MgHfIrAl [F-43m] by PET-MAD-S 1.6 (machine-learned potential) → volume 16.4 A^3/atom